{"compound": "amorphous HfO2 with 6.7 F/nm²", "system": "reaction Hf(NMe2)2* + F* + Ga(NMe2)3(g) → Hf(NMe2)3* + GaF(NMe2)2(g) at a top Hf atom (originally bonded to 5 F and 1 O), A = 1.19 nm² per surface cell", "method": "rev-vdW-DF2//r2SCAN+rVV10", "remark": "not checked against measurements; one patch of a glass that a learned potential made; the surface is metastable, as it has a lower form", "ligand-uptake reaction energy [eV]": 0.60}
{"compound": "bare (0001) face of alpha-phase Al2O3", "system": "reaction AlCl3* + CO(g) → AlCl3(CO)* at a top Al atom (originally bonded to 3 O), A = 1.37 nm² per surface cell", "method": "ωB97M-V//r2SCAN+rVV10", "remark": "not checked against measurements; a state may be metastable", "ligand-uptake reaction energy [eV]": 2.37}
{"compound": "α-AlF3(01-12) at its fivefold site", "system": "reaction Al* + F* + SiH4(g) → AlH* + SiH3F(g) at a top Al atom (originally bonded to 5 F), 1.92 nm² cell", "method": "RPBE//r2SCAN+rVV10", "remark": "not checked against measurements; a state may be metastable", "ligand-uptake reaction energy [eV]": 0.87}